| crystal | symmetry | system | functional | remark | effective mass of electrons [m_e] | measured |
|---|---|---|---|---|---|---|
| trigonal PtHfS2Se2 | P3m1 | ε = +2% along [1-100], all other strain components zero | r2SCAN+D3(BJ) | doubtful: the result may have an error that comes from the set-up or the analysis | 0.56 | - |
| orthorhombic Sn2ScKO6 | Amm2 | - | PBE | - | 0.22 | - |
| cubic PbCsBr3 | Pm-3m | biaxial ε∥ = +0.75%, (001) plane | LAK | - | 0.26 | - |
| tetragonal Cu2AgBr3 | I-4m2 | - | GFN1-xTB (tight binding) | - | 0.46 | - |
| Ga7P4As3 | R3 | - | PBEsol | - | 0.07 | - |
| rhombohedral GeSi7 | R3m | biaxial ε∥ = -2%, (0001) plane | GFN1-xTB (tight binding) | doubtful: the gap is so narrow that the bands may be inverted | 0.32 | - |
| monoclinic Ga6PAs5 | Cm | - | PBE | - | 0.02 | - |
| trigonal LuLaO3 | P3m1 | - | PBE | doubtful | 1.21 | - |
| monoclinic Ta2ScY5O14 | C2/m | - | mBJ | doubtful | 3.51 | - |
| rocksalt KBr | - | - | SCAN | - | 0.39 | electron mass 0.71 m_e (rock salt, polaron mass) |
| tetragonal CdBeSi2P4 | I-4 | - | LDA | - | 0.34 | - |
| rhombohedral GeSb2S4 | R3m | uniaxially strained by -1% along [0001] | r2SCAN+rVV10 | doubtful: the gap is so narrow that the bands may be inverted | 0.32 | - |